Task: estimate the LDA+U result for monoclinic divanadium pentoxide (V₂O₅) (No. 12) (remark: doubtful: it includes the strain energy of another functional's geometry).
Answer: energy relative to the Pmmn structure 111.9 meV/atom